DFT results

[r2SCAN meta-GGA] AuCu2Zn in #119: formation energy = -0.1 eV/atom